First-principles data

r2SCAN+rVV10 gives antipolar o-Hf0.5Zr0.5O2 (Pbca) with 9.38% of cation sites occupied by Al and 9.38% by V (σ = 0, single SQS configuration, Hf13Zr13Al3V3O64) an effective coordination number of V of 4.3, a mean bond length of V of 1.817 Å, an effective coordination number of O of 3.1 and a mean bond length of O of 2.064 Å.